Computed values

## ordered Rb$_{0.5}$K$_{0.5}$PbI$_{3}$ in R3, no. 146, iodine-site selenium (Se$_{\mathrm{I}}$) (site 1 of 2), 1 in 18
vdW-DF-C09 results
remark: doubtful: the moment doesn't fit the electron count, so bands are partly filled on this k-mesh
theoretical widest band gap in the vicinity of the Fermi level: 1.736 eV
theoretical occupied-unoccupied gap: 0.000 eV

## stannite Cu$_{2}$ZnSnS$_{4}$, copper-site tungsten (W$_{\mathrm{Cu}}$), 1 in 8
DFT-r2SCAN results
theoretical occupied-unoccupied gap: 0.000 eV

## LaIrZn in P$\bar{6}$m2, no. 187, (11$\bar{2}$0) surface plane, 6.5 Å film
PET-OMat-S (machine-learned potential) results
surface energy: 1.02 J/m^2

## In3GaAl2As2Sb4 in P1
DFT-PBEsol results
energy at which optical absorption first reaches 10 per micrometre: 1.430 eV
optical reflectivity at a wavelength of 589 nm: 43.66 %
index of refraction at 589 nm: 4.115
absorption index k at 589 nm: 1.746
index of refraction at 193 nm: 0.755
absorption index k at 193 nm: 2.165

## ScCuSe$_{2}$, (110) thin film, about 11 Å thick (on the ordered crystal's own axes)
r2SCAN-L results
IP: 5.15 eV

## wurtzite-derived β-CuGaO$_{2}$, copper-site zinc (Zn$_{\mathrm{Cu}}$), 1 in 8
PBEsol+U+D3 results
theoretical occupied-unoccupied gap: 0.000 eV

## LaCo$_{2}$ in P6/mmm, no. 191, (11$\bar{2}$0) surface plane, 9.7 Å film
AM05 results
magnetic moment per atom: 0.60 μ_B/atom

## Co$_{2}$V$_{2}$O$_{7}$ in C2/m, no. 12, (010) surface plane, 12.7 Å film
r2SCAN+rVV10 results
largest atomic spin magnetic moment: 2.595 μ_B

## Ni5B3 in Fmmm, Au substituting for Ni (4-fold site), 1 in 20
optB88-vdW results
remark: doubtful: it includes the strain energy of another functional's geometry
energy of substitution: 2.71 eV

## YCoAl2, (001) film, about 14 Å thick, with Si for the outermost Al
DFT-PBEsol results
average nearest-neighbor distance: 2.453 Å
geometric thickness (center to center of the outermost atoms): 12.44 Å
substituent–host nearest-neighbor distance in the film: 2.270 Å

## Ag$_{4}$In in I4/m, no. 87, silver-site lithium (Li$_{\mathrm{Ag}}$), 25% Li
LDA+SOC results
N(E) within ~0.4 eV of E$_{F}$: 0.277 states/eV per atom

## FeCoSi in Pnma, no. 62
SCAN+rVV10 results
N(E) within ~0.4 eV of E$_{F}$: 0.679 states/eV per atom
spin polarisation in the vicinity of the Fermi level: -47.55 %
largest atomic spin magnetic moment: 2.266 μ_B

## ordered Mg$_{0.25}$Zn$_{0.75}$Pd in P4/mmm, no. 123, magnesium-site lead (Pb$_{\mathrm{Mg}}$), 12.5% Pb
r2SCAN+SOC results
N(E) within ~0.4 eV of E$_{F}$: 0.242 states/eV per atom

## Cu$_{2}$HgSnS$_{4}$ in I$\bar{4}$2m, no. 121, mercury-site molybdenum (Mo$_{\mathrm{Hg}}$), 1 in 4
DFT-HSE06 results
theoretical occupied-unoccupied gap: 0.000 eV
largest atomic spin magnetic moment: 1.361 μ_B

## V2WSi6 in C222, (001) surface, 19.1 Å film
MACE-MPA-0 (machine-learned potential) results
surface energy: 1.86 J/m^2

## LuScCF2 in C2/m
DFT-PBEsol results
polycrystalline shear wave velocity: 3.003 km s⁻¹
Debye temperature from elastic constants: 421.4 K

## LaNi$_{4}$In$_{6}$ in I$\bar{4}$2m, no. 121
DFT-PBEsol results
atomic volume: 19.1 Å3/atom

## Ca$_{2}$MgPt$_{2}$ in Immm, no. 71, (100) surface plane, 6.4 Å film
DFT-PBEsol results
N(E) within ~0.2 eV of E$_{F}$: 0.489 states/eV per atom

## monoclinic In$_{2}$Ge$_{2}$O$_{7}$, germanium-site lead (Pb$_{\mathrm{Ge}}$), 1 in 6
DFT-HSE06 results
theoretical widest band gap in the vicinity of the Fermi level: 3.330 eV
theoretical occupied-unoccupied gap: 3.330 eV
expt.: undoped In2Ge2O7 (C2/m): band gap = 4.43 eV

## Cr$_{8}$Co in I4/mmm, no. 139, neutral nitrogen at an interstitial site (N$_{\mathrm{i}}$), 27-atom cell, Co-rich
MACE-MPA-0 (machine-learned potential) results
ΔE$_{f}$: -0.36 eV

## Mg4AuZn3 in R-3m, Ag substituting for Au, 1 in 4
DFT-HSE06 results
N(E) within ~0.4 eV of E$_{F}$: 0.270 states/eV per atom

## In5P3Sb2 in Imm2
DFT-r2SCAN results
ΔH$_{f}$: -0.29 eV per atom

## Zr$_{2}$Zn$_{3}$Ga$_{3}$ in Pmmm, no. 47, gallium-site thallium (Tl$_{\mathrm{Ga}}$) (next to 2 Ga, 6 Zn and 4 Zr), 1 in 12
DFT-r2SCAN results
energy of substitution: 1.25 eV

## Fe3Ge in Fm-3m, (110) surface, 8.0 Å film
BEEF-vdW results
remark: doubtful: it includes the strain energy of another functional's geometry
surface energy: 1.81 J/m^2